Compound & Case & Method & Remark & σ$_{ion}$ (total, electron impact, 12 eV) [Å²] & σ$_{ion}$ (total, electron impact, 15 eV) [Å²] & σ$_{ion}$ (total, electron impact, 20 eV) [Å²] & σ$_{ion}$ (total, electron impact, 30 eV) [Å²] & σ$_{ion}$ (total, electron impact, 50 eV) [Å²] & σ$_{ion}$ (total, electron impact, 70 eV) [Å²] \\
\hline
gaseous ClNO & name: nitrosyl chloride & binary-encounter-Bethe (BEB) theory on Hartree-Fock orbitals with an ωB97M-V threshold & not checked against measurements & 0.0573 & 0.731 & 1.84 & 3.64 & 5.34 & 5.82 \\
gaseous SbCl2(NCO) & name: dichloro(isocyanato)antimony & binary-encounter-Bethe (BEB) theory on Hartree-Fock orbitals with an ωB97M-V threshold & not checked against measurements & 0.153 & 1.38 & 4.35 & 8.75 & 12.5 & 13.4 \\
gaseous AlH2Cl & name: chlorodihydridoaluminium & binary-encounter-Bethe (BEB) theory on Hartree-Fock orbitals with an ωB97M-V threshold & not checked against measurements & 0.114 & 1.02 & 2.96 & 5.30 & 6.85 & 6.95 \\
gaseous OBr2 & name: oxygen dibromide & binary-encounter-Bethe (BEB) theory on Hartree-Fock orbitals with an ωB97M-V threshold & not checked against measurements & 0.271 & 1.54 & 3.59 & 6.33 & 8.52 & 8.92 \\
gaseous Zn(GeH3)Cl & name: chloro(germyl)zinc & binary-encounter-Bethe (BEB) theory on Hartree-Fock orbitals with an ωB97M-V threshold & not checked against measurements & 0.274 & 1.86 & 4.48 & 7.77 & 10.1 & 10.4 \\
gaseous GaH2(OEt) & name: ethoxodihydridogallium & binary-encounter-Bethe (BEB) theory on Hartree-Fock orbitals with an ωB97M-V threshold & not checked against measurements & 0.411 & 1.38 & 3.67 & 7.06 & 10.0 & 10.8 \\
gaseous H3PO4 & name: phosphoric acid & binary-encounter-Bethe (BEB) theory on Hartree-Fock orbitals with an ωB97M-V threshold & not checked against measurements & 0.0658 & 0.466 & 1.74 & 4.46 & 7.30 & 8.38 \\
gaseous HfCl2(OMe)2 & name: dichlorodimethoxohafnium & binary-encounter-Bethe (BEB) theory on Hartree-Fock orbitals with an ωB97M-V threshold & not checked against measurements; Hartree-Fock's electronic state may differ from DFT's & 0.291 & 2.01 & 5.88 & 11.7 & 16.7 & 18.0 \\
gaseous GeH3(CF3) & name: (trifluoromethyl)germane & binary-encounter-Bethe (BEB) theory on Hartree-Fock orbitals with an ωB97M-V threshold & not checked against measurements & 0.0101 & 0.441 & 1.69 & 4.34 & 6.94 & 7.84 \\
gaseous IrO2(OH) & name: hydroxodioxoiridium & binary-encounter-Bethe (BEB) theory on Hartree-Fock orbitals with an ωB97M-V threshold & not checked against measurements; its ionization threshold is unsure; Hartree-Fock's electronic state may differ from DFT's & 0.0852 & 0.439 & 1.80 & 4.49 & 7.12 & 8.07 \\
gaseous RuO2(OH)2 & name: dihydroxodioxoruthenium & binary-encounter-Bethe (BEB) theory on Hartree-Fock orbitals with an ωB97M-V threshold & not checked against measurements; its ionization threshold is unsure; Hartree-Fock's electronic state may differ from DFT's & 0.0867 & 0.409 & 1.88 & 4.91 & 8.00 & 9.17 \\
gaseous AlCl2(OEt) & name: dichloro(ethoxo)aluminium & binary-encounter-Bethe (BEB) theory on Hartree-Fock orbitals with an ωB97M-V threshold & not checked against measurements & 0.209 & 1.45 & 4.93 & 9.93 & 14.2 & 15.1 \\